Formula  Space group  System  Functional  Result  expt.
Hf4Bi3Te  Pmmn  -  DFT (r2SCAN)  ρ 11.29 g cm⁻³; energy relative to competing phases -15 meV/atom; cohesive energy 4.73 eV atom⁻¹; DOS(EF) 0.42 per eV per atom  -
Pt3Ti(SO4)4  P1  -  DFT (r2SCAN)  ρ 5.45 g cm⁻³; energy relative to competing phases 161 meV/atom; cohesive energy 4.45 eV atom⁻¹  -
Ag3Au4  Immm  -  DFT (r2SCAN)  ρ 15.13 g cm⁻³; energy relative to competing phases 4 meV/atom; cohesive energy 3.23 eV atom⁻¹; DOS(EF) 0.26 per eV per atom  -
Mg5Ti13O30  Pm  -  DFT (r2SCAN)  ρ 3.72 g cm⁻³; energy relative to competing phases 0 meV/atom; cohesive energy 6.49 eV atom⁻¹; DOS(EF) 0.14 per eV per atom  -
CaFe2O4-type BaHo2O4  -  -  DFT (r2SCAN)  ρ 8.23 g cm⁻³; energy relative to competing phases -21 meV/atom  -
ordered CuIn0.5Ga0.5Se0.5S1.5  P1  -  DFT (r2SCAN)  ρ 4.90 g cm⁻³; energy relative to competing phases 14 meV/atom; cohesive energy 3.69 eV atom⁻¹  -
Ag3Cu3P2S8  P1  -  DFT (r2SCAN)  ρ 4.50 g cm⁻³; energy relative to competing phases 6 meV/atom; cohesive energy 3.48 eV atom⁻¹  -
Sr16YCo7Nb8O48  Fm-3m  -  r2SCAN+U  ρ 5.87 g cm⁻³  -
V36Rh17IrC18  P-6m2  -  DFT (r2SCAN)  ρ 8.10 g cm⁻³; energy relative to competing phases 14 meV/atom; cohesive energy 6.18 eV atom⁻¹; DOS(EF) 0.75 per eV per atom  -
CeThSi  I4/mmm  -  r2SCAN+rVV10  ρ 8.73 g cm⁻³; energy relative to competing phases -9 meV/atom; cohesive energy 5.75 eV atom⁻¹; DOS(EF) 1.07 per eV per atom  -
barium thiocyanate  C2/c  -  r2SCAN+rVV10  ρ 2.89 g cm⁻³; energy relative to competing phases 142 meV/atom; cohesive energy 5.36 eV atom⁻¹  -
β-zirconium  -  no spin  DFT (r2SCAN)  ρ 6.61 g cm⁻³; cohesive energy 5.56 eV atom⁻¹; DOS(EF) 1.687 per eV per atom  Zr (P63/mmc): cohesive energy = 6.32 eV per atom (0 K); Zr (β, bcc, Im-3m): density = 6.44 g/cm³ (high-temperature phase)
Ca4Ta6O19  I23  -  DFT (r2SCAN)  ρ 6.49 g cm⁻³; energy relative to competing phases 116 meV/atom; cohesive energy 6.96 eV atom⁻¹  -
RhGa  Pm-3m  no spin  DFT (r2SCAN)  ρ 10.37 g cm⁻³; cohesive energy 4.85 eV atom⁻¹; DOS(EF) 0.277 per eV per atom  -
Sc23TcSe24S24  P1  -  DFT (r2SCAN)  ρ 4.09 g cm⁻³; energy relative to competing phases 94 meV/atom; cohesive energy 4.83 eV atom⁻¹  -
Li2Ag2Zn  R-3m  -  r2SCAN+rVV10  ρ 6.47 g cm⁻³; energy relative to competing phases 1 meV/atom; cohesive energy 2.40 eV atom⁻¹; DOS(EF) 0.28 per eV per atom  -